KCdFBrCl (P1) was studied in r2SCAN, where its E − E(Pm order, 57% unlike pairs) equals 0.271 meV/atom.